Simulation summary

Q: What does r²SCAN+rVV10 give for the (0001) surface of ZrP2O6F2 [P-3m1]?
A: The ionization energy is 8.29 eV.